Simulation summary

At the r²SCAN level, Hf5Cd4Al (space group P4/mmm) shows a ΔHf of -0.08 eV/atom.
At the PBEsol level, CaSn2Te3 (space group P-3m1) shows a ΔHf of -0.70 eV/atom.
At the r²SCAN level, K2NaUF6 (space group Fm-3m) (remark: doubtful: it includes the strain energy of another functional's geometry) shows a ΔHf of -3.20 eV/atom.
At the PBEsol level, In3BSb4 (space group P4/mmm) shows a ΔHf of 0.36 eV/atom.
At the BEEF-vdW level, La4AgSe7 (space group C2/m) (remark: doubtful: it includes the strain energy of another functional's geometry) shows a ΔHf of -1.64 eV/atom.
At the HSE06 level, a two-dimensional (2D) nanosheet of ordered Sn0.5Ge0.5As2Se4 (remark: doubtful: it includes the strain energy of another functional's geometry) shows a ΔHf of -0.10 eV/atom.
According to r²SCAN, Zr2Ti2C3 (space group C2/m) has a ΔHf of -0.98 eV/atom.
At the TPSS level, Cd2Hf3O8 (space group C2/m) (remark: doubtful: it includes the strain energy of another functional's geometry) shows a ΔHf of -2.74 eV/atom.
At the PBEsol level, ordered Ba0.5Sr0.5ZnCl4 (space group I-4) shows a ΔHf of -1.88 eV/atom.
According to PBEsol, Li3CuCl4 (space group R3m) has a ΔHf of -1.50 eV/atom.
According to MACE-MPA-0 (machine-learned potential), Mg8SeTe7 (space group Fmm2) has a ΔHf of -0.94 eV/atom.
According to PET-OMat-S (machine-learned potential), Mg4CuZnGa2 (space group R-3m) has a ΔHf of -0.08 eV/atom.
According to r²SCAN, ordered Hf1.5Zr0.5SiTe (space group P3m1) has a ΔHf of -0.86 eV/atom.
At the r²SCAN+rVV10 level, Zr4C2PSe (space group P-6m2) (remark: doubtful: it includes the strain energy of another functional's geometry) shows a ΔHf of -1.37 eV/atom.
According to PBEsol, Ge2SnS2Te (space group I4/mmm) has a ΔHf of -0.13 eV/atom.
At the SevenNet-0 (machine-learned potential) level, Ba3LaZn4 (space group P4/mmm) shows a ΔHf of -0.22 eV/atom.